Computed values

InScZnO₄ in R3m, rhombohedral by AM05 => V/N 12.6 Å³ per atom
AgMnS₂ in P6₃/mmc, hexagonal by r2SCAN (remark: doubtful: it relaxed to a cell whose proportions differ from the given one's by over 8%) => net spin moment 1.00 μ_B/atom
K3Rb2AuO2Te in P-4m2 by PBEsol => me* 0.93 mₑ
alpha-Bi₂Se₃ by HSE06+D3 => a 4.133 angstrom, unit-cell parameter c 29.51 angstrom, density ρ 7.471 g/cc, avg. NN distance rNN 2.885 angstrom, shortest Bi–neighbor distance in the first coordination shell 2.839 angstrom, first-shell Bi bond distance (max.) 3.068 angstrom; vs experimental value: a = 4.14, c = 28.59 Å, density 7.4 g/cm³ (trigonal)
Mg₄HgPbSe₄Te₂ in Cm, monoclinic, +1.5% isotropic strain within the (010) plane by CHGNet 0.3.0 (machine-learned potential) => E_strained − E_unstrained 0.781 meV per atom, ⟨σ∥⟩ (tension positive) 0.280 GPa
SrPbOSe₂ in Pnma, orthorhombic by r2SCAN => V/N 24.7 Å³ per atom
C₁₆H₁₁ISe in P1, triclinic by r2SCAN-L (remark: doubtful: it includes the strain energy of another functional's geometry) => ΔEf -0.03 eV/atom
COS in R3m, rhombohedral by rVV10 => V/N 20.2 Å³ per atom